Within RPBE ΔSCF on r²SCAN+rVV10 geometries, a surface W atom (bonded to 14 W; 3.4 Å below the surface's top heavy atom; one of 16 alike) of W(110), with half a layer of O in threefold hollows (2×1) (remark: its lab check passed, but had no case like this) is found to have a W 4f7/2 BE (vs. EF, one-point calibration to experiment) of 31.40 eV and a W 4f7/2 core-level shift with respect to the substrate line of 0.01 eV.